Fr2ScInCl6 in Fm-3m, cubic, Sc_{i}×, 30-atom cell, from the pure elements
functional: r2SCAN
formation energy: 2.8 eV

La2Pt4Ga3Si in C222, orthorhombic, v_{Pt}× (site 3 of 3), 30-atom cell, from the pure elements
functional: r2SCAN
formation energy: 2.9 eV

SrNb5O8 in P4/m, tetragonal, v_{O}× (site 2 of 2), 28-atom cell, from the pure elements
functional: SevenNet-0 (machine-learned potential)
formation energy: 5.0 eV

SnGe6Se3Te4 in Cm, monoclinic, v_{Se}× (site 1 of 3), 42-atom cell, from the pure elements
functional: rVV10
formation energy: 2.6 eV

ScCu4Al in F-43m, cubic, N_{i}×, 24-atom cell, from the pure elements
functional: MS-PBEl
remark: doubtful: it includes the strain energy of another functional's geometry
formation energy: 0.8 eV

Ge7S2Se3Te2 in Cm, neutral S vacancy (site 2 of 2), 42-atom cell, from the pure elements
functional: PET-MAD-S 1.6 (machine-learned potential)
formation energy: 1.7 eV

WMo3Cu2Al10 in Cmmm, neutral Al-on-Mo antisite (next to 12 Al), 32-atom cell, from the pure elements
functional: r2SCAN+SOC
formation energy: 2.5 eV

Pb5Sn3Te8 in Cmmm, neutral Te vacancy (site 1 of 5), 32-atom cell, from the pure elements
functional: HSE06
remark: doubtful: it includes the strain energy of another functional's geometry
formation energy: 2.0 eV

VMn2Al5 in I4/mmm, tetragonal, Va_{Al}× (next to 8 Al and 4 V), 32-atom cell, from the pure elements
functional: SOGGA
remark: doubtful: it includes the strain energy of another functional's geometry
formation energy: 2.0 eV

Pb2HfTiO6 in Cm, monoclinic, Pb_{i}×, 30-atom cell, from the pure elements
functional: r2SCAN+rVV10
remark: doubtful: the cell, or its vacuum, may be too small for this result
formation energy: 6.8 eV

CaV4O8 in P1, triclinic, Va_{O}× (site 7 of 8), 26-atom cell, from the pure elements
functional: HSE06
remark: doubtful: it includes the strain energy of another functional's geometry
formation energy: 3.7 eV

Ga5AlAs2Sb4 in Pmm2, orthorhombic, Cu_{i}×, 24-atom cell, from the pure elements
functional: WC
remark: doubtful: it includes the strain energy of another functional's geometry
formation energy: 1.5 eV